* Pb2ZrHfO6 (space group P4mm): r2SCAN meta-GGA (remark: doubtful: it includes the strain energy of another functional's geometry) E_f -2.80 eV per atom
* BaBe3O4 (space group P-62c): revPBE E_f -2.57 eV per atom
* Sc2TaNbO8 (space group I-4): r2SCAN+rVV10 E_f -3.44 eV per atom
* TaSi5C6 (space group P3m1): r2SCAN meta-GGA (remark: doubtful: it includes the strain energy of another functional's geometry) E_f -0.19 eV per atom
* Hf2TiCN2 (space group I4/mmm): DFT (PBEsol) E_f -1.67 eV per atom
* Li2MnMo3O8 (space group P63mc): DFT (PBEsol) (remark: doubtful: it includes the strain energy of another functional's geometry) E_f -2.16 eV per atom
* PbZnO2 (space group P4/nmm): DFT (PBE) (remark: doubtful: it includes the strain energy of another functional's geometry) E_f -1.11 eV per atom
* CsSb (space group P63/mmc): r2SCAN meta-GGA E_f 0.53 eV per atom
* InGaAlN3 (space group Cc): DFT (PBE) E_f -0.58 eV per atom
* AuInSTe (space group I212121): DFT (PBEsol) E_f -0.20 eV per atom
* PdPt2Ni2 (space group Imm2): PET-OMat-S (machine-learned potential) E_f -0.02 eV per atom
* Ti5CN4 (space group I4/m): DFT-LDA E_f -2.17 eV per atom